Calculated properties

r2SCAN meta-GGA gives In solute atom at the [1-10]-axis Σ3 symmetric tilt CSL boundary on the (112) plane of bcc Mo (solute concentration at the boundary of 1 atom/0.73 nm²) (remark: only its sign was checked against measurements) a Rice-Wang change in the work of separation per solute atom (negative if embrittling) (solute at its most stable site on either fracture surface) of -2.06 eV and a change in the work of separation per area (solute at its most stable site on either fracture surface) of -0.45 J/m². GGA-PBEsol predicts that W at the coincidence interface of Ru(0001) with β-Si3N4(0001) (one solute atom per 1.58 nm², matched at 25:3 surface cells, rotated by 30°, Si3N4 strained by 2.6% and 2.6%) (remark: the same calculation in r2SCAN missed its lab check; an idealized interface, with no sites tried inside the Si3N4) has a Rice-Wang change in the work of separation per solute atom (negative if embrittling) (solute on the Ru fracture surface) of 0.10 eV.